r²SCAN ΔSCF on r²SCAN+rVV10 geometries predicts that a C atom (bonded to 2 H, C and Ga; one of 2 alike) of intact adsorbed GaEt3 on bare (10-10) face of AlN (at a coverage of 1.08/nm²) (remark: not checked against measurements; at best metastable, as a reacted form is lower) has a core-level C 1s binding-energy shift (relative to C bonded to 2 H, C and Ga in gaseous GaEt3) of -0.64 eV, an initial-state part of the C 1s shift (relative to C bonded to 2 H, C and Ga in gaseous GaEt3) of 0.53 eV and a final-state (screening) part of the C 1s shift (relative to C bonded to 2 H, C and Ga in gaseous GaEt3) of -1.17 eV.
r²SCAN with HSE06 band edges gives Er on Al's site in rhombohedral LaAlO3 (R-3c) (with the pure elements as reservoirs) (remark: the guest's 4f shell is frozen; not checked against measurements) a formation energy with Fermi level in mid gap of 1.77 eV and a most stable charge with Fermi level in mid gap of 0.00 e.